Calculated properties

Formula; Symmetry; System; Theory; Remark; Result; experiment
TaVH; Cm; -3% (001) biaxial strain, out-of-plane dimension fixed; r²SCAN; -; "density of states within about 0.2 eV of the Fermi energy 0.546 states/eV per atom; ⟨vF⟩ 4.919 10⁵ m/s"; -
V₂SSe₂; P3̄m1; pressure: 4 GPa; PBE+D3(BJ); -; "density of states within about 0.2 eV of the Fermi energy 0.698 states/eV per atom; largest atomic spin magnetic moment 0.000 μB"; -
TiMoN2; P63/mmc; -1% biaxial strain in the (0001) plane; r²SCAN; -; density of states within about 0.2 eV of the Fermi energy 0.570 states/eV per atom; -
TaO2; I41/amd; at 6 GPa; WC; -; density of states within about 0.2 eV of the Fermi energy 0.211 states/eV per atom; -
Ca₆AuSiN₂; Fm3̄m; -; r²SCAN; -; "density of states within about 0.2 eV of the Fermi energy 0.575 states/eV per atom; polycrystalline shear modulus in the Voigt-Reuss-Hill approximation 39.19 GPa; VRH Young's modulus 96.76 GPa; single-crystal elastic constant C11 112.8 GPa; single-crystal elastic constant C12 34.70 GPa; single-crystal elastic constant C44 39.29 GPa"; -
In (indium); Pm3̄m; -; WC+SOC; -; "density of states within about 0.2 eV of the Fermi energy 0.564 states/eV per atom; ⟨vF⟩ 12.91 10⁵ m/s"; -
hexagonal close-packed lithium; -; -; r²SCAN; -; "density of states within about 0.2 eV of the Fermi energy 0.456 states/eV per atom; ⟨vF⟩ 8.413 10⁵ m/s"; -
fcc iron; -; -; DFT-LDA; not the ground state; "density of states within about 0.2 eV of the Fermi energy 1.813 states/eV per atom; ⟨vF⟩ 3.459 10⁵ m/s; largest atomic spin magnetic moment 0.000 μB"; ordered moment 0.7 μB (fcc, for Fe, metastable fcc phase)
Sc₂V₂GeSi; P4mm; +2% strain applied along the [100] axis; GGA-PBE; -; "density of states within about 0.2 eV of the Fermi energy 0.899 states/eV per atom; spin polarisation near the Fermi level 3.07 %; largest atomic spin magnetic moment 0.155 μB; ΔE vs. the undeformed cell -0.291 meV atom⁻¹; axial stress under uniaxial loading (tensile positive) -0.459 GPa"; -
CaTi₂S₄; C2/m; -; GGA-PBEsol; -; "density of states within about 0.2 eV of the Fermi energy 0.588 states/eV per atom; energy per atom referenced to the P2/m structure 13.83 meV atom⁻¹"; -
ZrMoN₂; P3̄m1; keeping the TiMoN₂ lattice; PW91; -; "density of states within about 0.2 eV of the Fermi energy 0.300 states/eV per atom; ⟨vF⟩ 3.875 10⁵ m/s"; -
WAlN₂; P3m1; -; WC; -; "density of states within about 0.2 eV of the Fermi energy 0.682 states/eV per atom; ⟨vF⟩ 2.390 10⁵ m/s"; -
In₄Se₃S; Pm3̄m; -; DFT-LDA; -; density of states within about 0.2 eV of the Fermi energy 0.509 states/eV per atom; -
V₆SiAs; Pm3̄; -1.5% [001] uniaxial strain, lateral dimensions fixed; GGA-PBE; -; "density of states within about 0.2 eV of the Fermi energy 1.044 states/eV per atom; ΔE vs. the undeformed cell 3.042 meV atom⁻¹; axial stress under uniaxial loading (tensile positive) -5.147 GPa"; -
NiSe; P4/nmm; on the lattice of CuSe; r2SCAN+rVV10; -; "density of states within about 0.2 eV of the Fermi energy 1.274 states/eV per atom; ⟨vF⟩ 3.051 10⁵ m/s"; -
AuSbS₂; P4mm; +2.4% strain applied along the [110] axis; revPBE+D3(BJ); -; "density of states within about 0.2 eV of the Fermi energy 0.230 states/eV per atom; ⟨vF⟩ 10.54 10⁵ m/s; axial stress under uniaxial loading (tensile positive) 3.205 GPa"; -
GaAlNAs; Pmm2; -; DFT-LDA; -; "density of states within about 0.2 eV of the Fermi energy 0.167 states/eV per atom; ⟨vF⟩ 4.672 10⁵ m/s"; -
Si₂CSn; Pmm2; pressure: 5 GPa; GGA-PBEsol; -; "density of states within about 0.2 eV of the Fermi energy 0.240 states/eV per atom; ⟨vF⟩ 8.565 10⁵ m/s"; -
Ru2Cu3; R-3m; -1.5% biaxial strain in the (0001) plane; GGA-PBEsol; -; "density of states within about 0.2 eV of the Fermi energy 0.764 states/eV per atom; ΔE vs. the undeformed cell 8.759 meV atom⁻¹; average in-plane normal stress (+ tensile, − compressive) -7.649 GPa"; -
Zr₂MoRh₃; R3̄m; biaxially strained by -1.5% in the (0001) plane; GGA-PBE; -; "density of states within about 0.2 eV of the Fermi energy 0.858 states/eV per atom; ΔE vs. the undeformed cell 7.989 meV atom⁻¹; average in-plane normal stress (+ tensile, − compressive) -5.233 GPa"; -
NbVN2; Pmma; -; GGA-PBEsol; -; density of states within about 0.2 eV of the Fermi energy 0.335 states/eV per atom; -
Zr₆FeTe₂; P6̄2m; -; r²SCAN; -; density of states within about 0.2 eV of the Fermi energy 0.794 states/eV per atom; -
LaRu₃Si₂; P6/mmm; biaxially strained by -1.6% in the (0001) plane; LAK; -; density of states within about 0.2 eV of the Fermi energy 0.829 states/eV per atom; -
CsCl-type AgZn; -; -; PBE+SOC; -; "density of states within about 0.2 eV of the Fermi energy 0.240 states/eV per atom; ⟨vF⟩ 14.78 10⁵ m/s"; -
WRu4Ir; Amm2; -3.6% uniaxial strain along [100]; GGA-PBEsol; -; "density of states within about 0.2 eV of the Fermi energy 0.800 states/eV per atom; ΔE vs. the undeformed cell 32.94 meV atom⁻¹; axial stress under uniaxial loading (tensile positive) -21.26 GPa"; -
HfZr₂Nb₂N₅; R3m; biaxially strained by -0.8% in the (0001) plane; r²SCAN; -; "density of states within about 0.2 eV of the Fermi energy 0.331 states/eV per atom; ΔE vs. the undeformed cell 1.968 meV atom⁻¹; average in-plane normal stress (+ tensile, − compressive) -3.637 GPa"; -
TaWCo₆; P6̄m2; biaxially strained by +0.75% in the (0001) plane; rSCAN; -; density of states within about 0.2 eV of the Fermi energy 0.876 states/eV per atom; -
Pb2CdSeTe2; I4mm; -; r²SCAN; doubtful; density of states within about 0.2 eV of the Fermi energy 0.037 states/eV per atom; -
Pt3Se4Te2; P-3m1; P-3m1 order with 67% unlike pairs; GGA-PBE; -; density of states within about 0.2 eV of the Fermi energy 0.344 states/eV per atom; -
La₂PtAlSn₂; Imm2; biaxially strained by +2.4% in the (001) plane; GGA-PBE; -; "density of states within about 0.2 eV of the Fermi energy 0.713 states/eV per atom; ΔE vs. the undeformed cell 9.743 meV atom⁻¹; average in-plane normal stress (+ tensile, − compressive) 2.354 GPa"; -
TiSSe; -; sheet; GGA-PBE; -; density of states within about 0.2 eV of the Fermi energy 0.192 states/eV per atom; -
Sb₄As₃I₃; Cm; +4.5% strain applied along the [001] axis; DFT-LDA; -; density of states within about 0.2 eV of the Fermi energy 0.204 states/eV per atom; -